According to r2SCAN ΔSCF on r2SCAN+rVV10 geometries, a surface Hf atom (bonded to 4 O and 2 F, and to F of the adsorbate; 3.2 Å below the adsorbate-free surface's top heavy atom) beside intact adsorbed SiF4 on F-terminated amorphous HfO2 (6.7 F nm⁻²) (coverage = 0.84/nm2) (remark: its lab check passed, but had no case like this; one small patch, and a learned potential made the glass; the surface is metastable, as it has a lower form; its calibration, in a metal, may not carry over; a bond of the surface opens; less sure for a transition metal in a compound) has a core-level Hf 4f7/2 binding energy (from the vacuum level of the adsorbate-free surface, calibrated to one measured line) of 22.90 eV.